Computed values

| compound | symmetry | case | theory | remark | formation energy [eV per atom] |
|---|---|---|---|---|---|
| YSc3Rh4Te4 | P-43m | - | mBEEF | - | -1.2 |
| hexagonal Ba$_{2}$Cu$_{6}$P$_{3}$ | P-62m, no. 189 | - | DFT-HSE06 | doubtful: it includes the strain energy of another functional's geometry | -0.5 |
| monoclinic Ca$_{2}$ScIn$_{3}$O$_{8}$ | Cm, no. 8 | - | r2SCAN+rVV10 | doubtful: it includes the strain energy of another functional's geometry | -2.7 |
| tetragonal TiTa$_{2}$Mo$_{3}$ | P4/mmm, no. 123 | - | PET-OMat-S (machine-learned potential) | - | -0.1 |
| trigonal ordered AlAs$_{0.5}$Sb$_{0.5}$ | P3m1, no. 156 | - | DFT-PBEsol | - | -0.2 |
| orthorhombic ordered MgTe$_{0.75}$S$_{0.25}$ | Amm2, no. 38 | - | SOGGA | - | -0.8 |
| monoclinic VPtS$_{2}$Se$_{2}$ | C2/m, no. 12 | - | DFT-r2SCAN | doubtful: it includes the strain energy of another functional's geometry | -0.7 |
| monoclinic CdAl$_{4}$Sb$_{3}$AsSe | Pm, no. 6 | - | DFT-HSE06 | doubtful: it includes the strain energy of another functional's geometry | -0.4 |
| tetragonal ZrMoN | P4/nmm, no. 129 | - | PET-OMat-S (machine-learned potential) | - | -1.2 |
| triclinic AgP$_{2}$F$_{12}$ | P-1, no. 2 | 2D slab, 1 layer | rVV10 | - | -2.3 |
| tetragonal ordered InAs$_{0.5}$Sb$_{0.5}$ | I-42d, no. 122 | - | GAM | - | -0.1 |
| tetragonal TaPd$_{9}$Sb$_{2}$ | P4/mmm, no. 123 | - | DFT (LDA) | doubtful: it includes the strain energy of another functional's geometry | -0.4 |
| MgLaAg2 | P63/mmc | - | WC | doubtful: it includes the strain energy of another functional's geometry | -0.3 |
| Ir4Sb4Se3S | R3 | - | PET-OMAD-S (machine-learned potential) | - | -0.5 |
| Ba2CaNi3Sn3Ge6 | Fmm2 | - | rMS-RPBEl | doubtful: it includes the strain energy of another functional's geometry | -0.4 |
| CsRbCa2H6 | Fm-3m | - | DFT-r2SCAN | - | -0.5 |
| cubic ZrPtZnIn | F-43m, no. 216 | - | DFT-HSE06 | doubtful: it includes the strain energy of another functional's geometry | -0.7 |
| monoclinic Sc$_{3}$SbTe$_{2}$ | C2/c, no. 15 | - | DFT-PBEsol | - | -1.1 |
| orthorhombic antiperovskite Ba$_{3}$GeO | - | - | DFT-r2SCAN | - | -1.5 |
| SrMg2Rh | Cmcm | - | DFT-HSE06 | doubtful: it includes the strain energy of another functional's geometry | -0.4 |
| triclinic K$_{2}$Al$_{2}$SeS$_{3}$ | P1, no. 1 | - | PET-OMat-S (machine-learned potential) | - | -1.3 |
| Ag4AlInGa2S8 | C2/m | - | DFT-PBEsol | - | -0.5 |
| BaIn2Ir4Sn4 | I-42m | - | BLYP | doubtful: it includes the strain energy of another functional's geometry | -0.3 |
| Rh6CrReAs8 | Cm | - | DFT-PBEsol | - | -0.4 |
| tetragonal CuSn$_{3}$O$_{4}$ | I4mm, no. 107 | - | HSE06+D3(BJ) | doubtful: it includes the strain energy of another functional's geometry | -1.1 |
| monoclinic FeAsSe | P2$_{1}$/c, no. 14 | - | DFT-r2SCAN | - | -0.2 |
| CrPS3Te | C2/m | - | DFT-r2SCAN | doubtful: it includes the strain energy of another functional's geometry | -0.5 |
| orthorhombic BaSrCa$_{2}$Zn$_{2}$N$_{4}$ | Amm2, no. 38 | - | SevenNet-0 (machine-learned potential) | - | -0.6 |
| La6BiSbO6 | Cm | - | DFT-PBEsol | - | -2.9 |
| SnPt3Te8 | P-3m1 | - | MACE-MPA-0 (machine-learned potential) | - | -0.4 |
| orthorhombic VSnS$_{3}$Se | Ima2, no. 46 | - | DFT-HSE06 | doubtful: it includes the strain energy of another functional's geometry | -0.6 |
| cubic Ga$_{4}$PBi$_{3}$ | P-43m, no. 215 | - | PET-OMat-S (machine-learned potential) | - | 0.0 |